A Ga atom (bonded to 4 O; 3.65 Å from the defect) at an O vacancy holding one H (charge -1; as H on metal; the missing O was bonded to 1 In and 3 Zn; nearest metals Zn at 1.7 Å, Zn at 1.9 Å, Zn at 2.0 Å, In at 2.4 Å and Zn at 3.6 Å) in In-Ga-Zn oxide (amorphous, 1:1:4 metal atomic ratio) was studied in r2SCAN meta-GGA (remark: such values missed their lab check; a learned potential made the glass; it may ionize in a larger cell; metals trap two of the electrons, and in HSE06 such forms are almost never as stable as charge +1; includes a lasting rearrangement of the glass), where its ⁷¹Ga QCC (C_Q) equals 9.1 MHz and its EFG asymmetry parameter η equals 0.65.
A freestanding NW (wire axis ∥ [0001], D = 0.79 nm) of hexagonal Ti (titanium) (P6_3/mmc) (13 atoms in one repeat length) was studied in r2SCAN meta-GGA (remark: partly reconstructed from the ideal cut; magnetic here, unlike the bulk, perhaps spuriously), where its average bond length change upon relaxation from the ideal cut equals -0.9 % and its maximum internuclear distance across the wire equals 6.4 Å.
Within DD-r²SCAN, a substitutional titanium impurity at the hafnium site adjacent to an interstitial lithium atom (Ti(Hf)–Li(i)) in monoclinic hafnium dioxide (overall spin moment 1 μB when the defect charge is 0, 2 μB when it is -1) (remark: such values missed their lab check) is found to have a vertical PL energy, conduction band electron captured by the defect at q = 0 of 0.37 eV and a vertical defect-to-conduction-band transition energy, initial charge -1 of 2.30 eV.
Within HSE06 hybrid DFT, a substitutional scandium impurity at the zirconium site (Sc(Zr)) in HfZrO4 (hafnium zirconate) (Cmmm) (remark: a further charge may be stable; not checked against measurements) is found to have a max. stable charge state q of 1 e and a lower limit of the stable charge states of -1 e.
the substitution equilibrium [Cr(H2O)6]³⁺ + Br⁻ ⇄ [CrBr(H2O)5]²⁺ + H2O in aqueous medium was studied in r²SCAN-D4/SMD//B3LYP-D4 with no outer waters (remark: the same calculation in ωB97M-V/SMD missed its lab check; the method's mean absolute error on like measurements is 10.1 log units), where its log K for binding at 25 °C equals 9.1.
Within r²SCAN on HSE06 geometries, Be on Si's site next to vanadium (V, which isn't a vacancy) on Si's site in 4H-SiC (P63mc) (4H polytype, charge 0, spin 1/2, on the hexagonal site of Si and the quasi-cubic site of Si, about C1 symmetry, nucleus: C with 4 Si at 1.89 to 1.90 Å, 2.97 Å from the atom with the most spin) is found to have a Voronoi atomic spin population ρ of 0.066 electrons.
Within ωB97M-V/SMD//B3LYP-D4, the aqueous cleavage of the Si-N bond of Si(NH2)2(OH)-NHSiH3 (a cluster model of silicon nitride) by acid hydrolysis with H3O⁺ (1 further explicit water, etchant at 1 mol/L, associative path) (remark: this method missed its lab check; probably overstates the barrier, as another protonated group would leave first; with so few waters the barrier may be far off; ωB97M-V's Si-N barriers are far below those from measured etch rates) is found to have an effective activation Gibbs energy at 25 °C (maximum rise above the lowest preceding minimum, reactants included) of 99.8 kJ/mol and a log₁₀(k_TST/s⁻¹) per bond (25 °C, [etchant] = 1 M) of -4.7.
Within LAK on r²SCAN geometries, a Ga atom (bonded to 5 O at 1.88 to 2.02 Å) in amorphous Ga-Zn-O with Ga:Zn = 1:2 (quenched sample no. 6, free of defects) (remark: such values missed their lab check; a learned potential made the glass) is found to have a ⁷¹Ga QCC (C_Q) of 22.0 MHz.
Within r²SCAN ΔSCF, an O atom (bonded to 2 Si at 1.62 Å and 1 La at 2.91 Å; bonded to the added La; 3.8 Å into the amorphous SiO2 from the electrode's outer plane) at La on Mo's site (1.6 Å into the amorphous SiO2 from the electrode's outer plane) in a stack of Mo(110)–amorphous SiO2–Mo(110) junction with O added at an areal density of 1.8 nm⁻² (remark: atoms' shifts narrowly missed their lab check; one small model of the interface; the stack has a lower, rebuilt form; includes a wider rearrangement of the stack; atoms move off their sites; the oxide's binding energies are probably too high) is found to have an O 1s BE (vs. EF, calibrated to one measured line) of 533.08 eV.
one excess Ir atom in amorphous Si-rich silicon nitride (SiN) hydrogenated to 13 at.% H (q = -1, midgap Fermi level, mean over the most stable site in each supercell) was studied in r²SCAN+rVV10 on r²SCAN geometries (remark: not checked against measurements; the glass is a bond-switching model), where its solution energy relative to bulk Ir equals 0.04 eV and its E_sol (ref. free Ir atom) equals -7.53 eV.
An O atom (bonded to 1 Ga and 2 Zn; 3.95 Å from the defect) at an O vacancy holding one H (charge +1; as H on metal; the missing O was bonded to 1 Ga and 3 Zn; nearest metals Ga at 1.7 Å, Zn at 2.0 Å, Zn at 2.1 Å, Zn at 2.6 Å and Zn at 3.4 Å) in In-Ga-Zn oxide (amorphous, 1:3:6 metal atomic ratio) was studied in r2SCAN meta-GGA (remark: such values missed their lab check; a learned potential made the glass), where its ¹⁷O quadrupolar coupling constant C_Q equals 5.35 MHz and its EFG asymmetry parameter η equals 0.25.
TiAl (P4/mmm) (L10 structure, in shear on (111) along [11-2], other stresses relaxed) was studied in DFT (PBEsol) (remark: the same calculation in r2SCAN missed its lab check; in r2SCAN an instability sets in before the peak), where its ideal shear strength τ_max (first peak of true stress vs. strain) equals 5.71 GPa.
Within r²SCAN+rVV10, polar Pca2₁ HfO2 containing Ba on 6.25% of cation sites together with compensating O-site vacancies on 3.12% of O sites ((111) epitaxial film, biaxial strain of +2%, alloy modelled by one Hf30Ba2O62 SQS, spatially uniform switching via a tetragonal structure) (remark: not checked against measurements; the tetragonal structure is distorted; the reversed state isn't stable) is found to have an energy barrier to attain the tetragonal phase of 34.1 meV per formula unit.
An O atom (bonded to 1 In and 2 Ga; to 2 In and 2 Ga without the defect; 2.52 Å from the defect) at an O vacancy (charge +2; the missing O was bonded to 3 Ga; nearest metals Ga at 2.3 Å, Ga at 2.3 Å, Ga at 2.9 Å, Zn at 3.0 Å and Ga at 3.0 Å) in In-Ga-Zn oxide (amorphous, 1:4:1 metal atomic ratio) was studied in r2SCAN meta-GGA (remark: not checked against measurements; a learned potential made the glass; includes a lasting rearrangement of the glass; without the cell's charged background, about 0.2 eV higher per unit of positive charge; with the core hole its sign may differ), where its O 1s BE shift (initial state only) vs. mean O BE of the defect-free film equals 0.47 eV and its defect-induced initial-state shift in the O 1s binding energy of the same atom equals 0.01 eV.
P diffusion along the Σ3(111)[1-10] symmetric tilt GB in fcc Cu was studied in r2SCAN meta-GGA (remark: this method missed its lab check), where its Arrhenius activation energy for diffusion along [1-10], including any point-defect formation term equals 1.48 eV, its Arrhenius activation energy for diffusion along [11-2], including any point-defect formation term equals 1.48 eV, its activation energy in the easiest direction minus the bulk value equals -0.02 eV and its ΔQ + E_seg for the direction of lowest activation energy, with ΔQ = Qgb − Q_bulk equals -0.05 eV.
the decomposition of adsorbed SiH3CH3 to adsorbed CH3 and SiH3 over Ni/Si-terminated NiSi(111) with 2.6 preadsorbed silicon atoms per square nanometer (lateral cell area: 1.16 nm²) was studied in harmonic transition-state theory on r²SCAN+rVV10//rev-vdW-DF2 (remark: the same calculation in rev-vdW-DF2 missed its lab check on clean surfaces' barriers), where its base-10 logarithm of the forward reaction rate constant in s⁻¹ at 200 °C equals -4.5, its base-10 logarithm of the forward reaction rate constant in s⁻¹ at 300 °C equals -2.0, its base-10 logarithm of the forward reaction rate constant in s⁻¹ at 400 °C equals -0.2, its log10(k_rev/s⁻¹) at 300 °C, per site at unit coverages equals -9.6 and its log10 γ at 300 °C, γ = reaction probability per gas-surface collision equals -14.1.